Computed values

* VWN2 (Imm2), -2% biaxial strain in the (010) plane: PBEsol distance from nitrogen to the furthest atom in its first coordination sphere 2.102 angstrom, ε⊥ (normal to the (010) plane) 0.920 %
* WRu₃O₈ (No. 12), under biaxial strain of -1.5% in the (010) plane: PET-OMAD-S (machine-learned potential) atomic volume 10.5 Å3/atom